First-principles data

Task: estimate the transition-state theory on r2SCAN+rVV10 result for the reaction Hf(NMe2)4 → Hf(NMe2)3* + NMe2* (Hf(NMe2)4 = tetrakis(dimethylamido)hafnium) at a full inhibitor layer of (3-aminopropyl)triethoxysilane (bound by APTES → SiC7H18NO2* + C2H5O*; 1.3 per nm²) on clean W(110) (1.48 nm² cell, gas at 10 Pa) (remark: not checked against measurements; an unconfirmed saddle; the reference layer relaxed to a lower form; with estimated vibrations).
Answer: log10 of the prefactor of the reaction from the adsorbed state in s⁻¹ (250 °C) 8.2 and log10 of the rate constant of the reaction from the adsorbed state in s⁻¹ (250 °C) -17.9

Q: What does rev-vdW-DF2//r2SCAN+rVV10 give for the reaction Hf(NMe2)4 → HfC8H24N4(H)* (in which the surface's O-H bond parts, with what it took from the surface in brackets; Hf(NMe2)4 = tetrakis(dimethylamido)hafnium) at a full inhibitor layer of butanoic acid (bound by nPrCOOH + OH* → C4H7O2* + H2O; 5.0 per nm²) on amorphous HfO2 film surface with an areal OH density of 6.7/nm² (1.19 nm² cell) (remark: not checked against measurements; a product has no bond to the surface, and might desorb; a surface atom is drawn up, over an unknown barrier; one patch of a glass that a learned potential made)?
A: The reaction energy (from the separated reactants to the adsorbed products) is 2.47 eV.

Q: What does r2SCAN+rVV10 give for the reaction HfCp2Me2 → Hf(C5H5)Me2* + C5H5* (HfCp2Me2 = bis(cyclopentadienyl)dimethylhafnium) at a full inhibitor layer of acetic acid (bound by AcOH → C2H3O2* + ½ H2; 7.6 per nm²), less one molecule per cell, on bare Ru(0001) (1.57 nm² cell) (remark: not checked against measurements; a surface atom is drawn up, over an unknown barrier; from a constrained structure, not a true saddle)?
A: The transition-state energy (relative to the separated reactants) is 5.87 eV and the activation barrier (from the adsorbed state) is 6.37 eV.

Task: estimate the rev-vdW-DF2//r2SCAN+rVV10 result for MoCl5 adsorbed on a full inhibitor layer of p-toluidine (bound by toluidine → C7H8N* + ½ H2; 5.6 per nm²), less one molecule per cell, on clean (100)-oriented TiN surface (1.78 nm² cell) (remark: not checked against measurements; the adsorbed precursor is ionized, so this holds only at about one per cell).
Answer: molecular adsorption energy (negative if bound) -1.10 eV

Q: What does rev-vdW-DF2//r2SCAN+rVV10 give for the reaction O-[C3H9Si]* + Mn(iPr-amd)2 → O-Mn(iPr-amd)* + [C3H9Si]iPr-amd (Mn(iPr-amd)2 = bis(N,N'-diisopropylacetamidinato)manganese) at a full inhibitor layer of (dimethylamino)trimethylsilane (bound by SiMe3(NMe2) + H* → SiC3H9* + C2H7N; 0.7 per nm²) on methylated amorphous SiO2 with 2.8 Si-CH3/nm² and 1.4 OH/nm² (model of SiOCH) (1.45 nm² cell) (remark: not checked against measurements; one patch of a glass that a learned potential made; the slab may have a lower form)?
A: The transition-state energy (relative to the separated reactants) is 1.29 eV, the activation barrier (from the adsorbed state) is 2.20 eV, the reaction energy (from the separated reactants to the adsorbed products) is -0.01 eV and the reaction energy (from the separated reactants to the separated products) is 1.08 eV.

Q: What does rev-vdW-DF2//r2SCAN+rVV10 give for the reaction C5H14NSi* → CH2* + C4H12NSi* at a full inhibitor layer of (dimethylamino)trimethylsilane (bound by SiMe3(NMe2) → SiC5H14N* + ½ H2; 1.9 per nm²) on clean Cu(110) (1.08 nm² cell) (remark: r2SCAN+rVV10 missed its lab check on layers' densities and losses; the products may lie far above their lowest places)?
A: The reaction energy (to the adsorbed products) is 1.17 eV.